crystal	space group	case	theory	remark	result	measured
ThGa2	P6/mmm	Si substituting for Ga, under -0.75% of biaxial strain in the (0001) plane, 1 in 16	r2SCAN meta-GGA	doubtful	N(E) within ~0.4 eV of EF 0.468 states/eV per atom	-
cadmium zinc sulfide CdZn3S4	-	(11-20)-oriented slab, about 8 Å thick (on the ordered crystal's own axes), with Se for the outermost S	GGA-PBE	-	electron affinity χ 3.88 eV	-
ScAlN2	P3m1	(11-20) surface, 8.4 Å film	GGA-PBE	-	electron affinity χ 2.16 eV	-
In2AsSb (010)	Cm	5.7 Å film	GGA-PBE	doubtful: it includes the strain energy of another functional's geometry	E_surf 0.17 J/m^2	-
yttrium scandium indium nitride YScInN3	P3m1	neutral In vacancy, 24-atom cell, from the pure elements	r2SCAN meta-GGA	-	defect formation energy 5.76 eV	-
2H-NbS2	P63/mmc	sheet, 4 layers	PBE+SOC	-	electron work function 6.11 eV	-
HfZrS2TeSe	-	sheet	GGA-PBEsol	-	mean NN distance 2.615 Å; vertical distance between the top and bottom atoms 3.838 Å; a-axis lattice constant 7.361 Å; b lattice parameter 12.82 Å; average distance between Se and its 3 nearest neighbours 2.668 Å; average distance between Te and its 3 nearest neighbours 2.868 Å	-
cesium aluminum sulfide CsAlS2	C2/c	-	r2SCAN meta-GGA	-	harmonic average of the effective mass of holes over crystal directions 1.917 m₀; polycrystalline shear modulus in the Voigt-Reuss-Hill approximation 8.68 GPa; E_Hill 22.33 GPa; VRH Poisson's ratio 0.287; polycrystalline longitudinal sound velocity 3.124 km/s; transverse sound velocity vt of the polycrystalline aggregate 1.708 km/s	-
In2GaP3	I-4m2	(100) surface, 4.0 Å film	HSE06@PBE	-	electron affinity χ 3.48 eV	-
fcc gold (111)	-	9.4 Å film	GGA-PBEsol	-	mean NN distance 2.895 Å; z_max − z_min of the slab's atomic positions 7.096 Å; minimum nearest-neighbour distance 2.887 Å	-
Hf3CN2	C2/m	(100) surface, 9.7 Å film	GGA-PBE	-	E_surf 3.40 J/m^2	-
delta-gallium monoselenide	P63mc	two-dimensional (2D) nanosheet, 1 layer	SCAN	-	electron affinity χ 3.67 eV	GaSe (phase not stated): electron affinity 3.35 eV
BiSb3Se4Te2	Pm	two-dimensional (2D) nanosheet, 1 layer	PET-MAD-S 1.6+D3(BJ) (machine-learned potential)	-	formation enthalpy -0.18 eV/atom	-
zirconium titanium niobium nitride ZrTiNbN3	Imm2	(010)-oriented surface, 6.6 Å film	GGA-PBEsol	-	electron work function 2.71 eV	-
indium gallium telluride InGaTe2	R-3m	(11-20)-oriented surface, 6.3 Å film	r2SCAN+SOC	-	electron work function 4.39 eV	-
manganese bismuth telluride MnBi2Te4	R-3m	two-dimensional (2D) nanosheet, 1 layer	DFT-LDA	-	electron affinity χ 4.18 eV	-
Zn2SSe (11-20)	P3m1	7.9 Å film	DFT-LDA	-	electron affinity χ 4.09 eV	-
wurtzite gallium monoarsenide (11-20)	P63mc	6.0 Å film	PW91	-	E_surf 0.53 J/m^2	GaAs (zinc-blende, F-43m): surface energy 0.86 J/m² ((110) face)
lithium rhenium chloride Li2ReCl6	-	neutral Re antisite on the Li site in a sheet, 36-atom cell	GGA-PBE	-	total magnetic moment per cell 12 Bohr magnetons; maximum spin magnetic moment on a single atom 2.203 Bohr magnetons	-
hafnium titanium sulfide HfTiS4	P2/m	two-dimensional (2D) nanosheet, 3 layers	HSE06 hybrid DFT	-	calculated direct gap Eg,dir 1.043 eV	-
Bi2O2Se	I4/mmm	neutral Se-on-Bi antisite, 25-atom cell, from the pure elements	SevenNet-0 (machine-learned potential)	-	defect formation energy 2.69 eV	-
InGa3Te2Se2	P3m1	-	DFT-LDA	-	calculated HOMO-LUMO energy gap ΔEHL 0.165 eV	-
sodium lanthanum hafnium oxide NaLaHf2O6	I-42m	-	HSE03	-	calculated energy gap 5.39 eV	-
D022 tantalum trialuminide	-	-	GGA-PBEsol	-	N(E) within ~0.4 eV of EF 0.190 states/eV per atom	-